{"compound": "PtAl6Si2", "space_group": "P-62m", "method": "r²SCAN", "mean net atomic charge of Pt from Bader analysis [e]": -4.57, "mean net atomic charge of Al from Bader analysis [e]": 1.62, "mean net atomic charge of Si from Bader analysis [e]": -2.57}